{"formula": "orthorhombic PtNiGeSi", "sg": "Pmn21", "case": "Pb-for-Pt substitution, 1 in 8", "xc": "PBEsol", "density of states within about 0.4 eV of the Fermi level [states/eV per atom]": 0.358}
{"formula": "HfZrC2", "sg": "R-3m", "case": "neutral Hf-on-Zr antisite, 28-atom cell", "xc": "revPBE", "density of states within about 0.4 eV of the Fermi level [states/eV per atom]": 0.137}
{"formula": "hexagonal IrAl3", "sg": "P63/mmc", "xc": "PW91", "density of states within about 0.4 eV of the Fermi level [states/eV per atom]": 0.218}
{"formula": "tetragonal Ca2Au2Pb", "sg": "P4/mbm", "case": "Bi-for-Pb substitution, 1 in 6", "xc": "rSCAN", "density of states within about 0.4 eV of the Fermi level [states/eV per atom]": 0.401}
{"formula": "Hf2CSn MAX phase", "xc": "PBEsol", "remark": "doubtful", "density of states within about 0.4 eV of the Fermi level [states/eV per atom]": 0.312}
{"formula": "trigonal PbGeSi4", "sg": "P3m1", "xc": "r²SCAN", "density of states within about 0.4 eV of the Fermi level [states/eV per atom]": 0.097}
{"formula": "monoclinic Ag3O4", "sg": "P21/c", "xc": "PBE", "remark": "doubtful", "density of states within about 0.4 eV of the Fermi level [states/eV per atom]": 0.408}
{"formula": "trigonal Hf2ZrBC2", "sg": "P3m1", "case": "Ti-for-Zr substitution, 1 in 4", "xc": "PBE", "density of states within about 0.4 eV of the Fermi level [states/eV per atom]": 0.256}
{"formula": "hexagonal TaMoS4", "sg": "P-6m2", "case": "under -1.2% of biaxial strain in the (0001) plane", "xc": "PBE", "density of states within about 0.4 eV of the Fermi level [states/eV per atom]": 0.329}
{"formula": "Hf2Ta3Nb3C8", "sg": "Cm", "case": "O substituting for C (site 1 of 8), 12.5% O", "xc": "PBEsol", "density of states within about 0.4 eV of the Fermi level [states/eV per atom]": 0.303}
{"formula": "cubic Ti4C3N", "sg": "Pm-3m", "xc": "AM05", "density of states within about 0.4 eV of the Fermi level [states/eV per atom]": 0.227, "shear modulus (Hill average) [GPa]": 208.0, "Young's modulus (Hill average) [GPa]": 498.9, "energy of mixing from TiN and TiC in the Fm-3m structure [meV/atom]": -33.73, "Poisson's ratio (Hill average)": 0.199, "longitudinal speed of sound in a polycrystal [km/s]": 10.35}
{"formula": "Cd2SSe", "sg": "R-3m", "case": "Cl substituting for S, 25% Cl", "xc": "PBE", "remark": "doubtful", "density of states within about 0.4 eV of the Fermi level [states/eV per atom]": 0.098}